Simulation summary

DFT (HSE06) run on Ni4 O8 Sr1 (space group R3̄m), start: HSE06 finished: energy gap Eg of the HSE06 starting point for one-shot GW = 1.66 eV
DFT (HSE06) run on Mg1 Mn2 O6 Sn1 (space group R3), start: HSE06 finished: energy gap Eg of the HSE06 starting point for one-shot GW = 1.30 eV